Calculated properties

Q: What does HSE06 give for the (F_N–B_Ga) defect complex in gallium(III) nitride (remark: shallow levels aren't counted)?
A: The highest stable charge is 2 e and the lowest stable charge is 0 e.

Task: estimate the HSE06 result for B on Si's site next to interstitial C in 4H-SiC (space group P63mc) (remark: shallow levels aren't counted).
Answer: highest stable charge 1 e and lowest stable charge -1 e

Task: estimate the HSE06 result for the (Va_Hf–Ti_Hf) defect complex in o-hafnia (space group Pca2_1) (remark: Ti_Hf–v_Hf(+2) can rearrange into a lower defect; the host may rearrange around Ti_Hf–v_Hf(+2); Ti_Hf–v_Hf can rearrange into a lower defect; shallow levels aren't counted).
Answer: highest stable charge 2 e

Task: estimate the HSE06 result for the (N_i–N_i) defect complex in aluminum nitride (remark: shallow levels aren't counted).
Answer: highest stable charge 2 e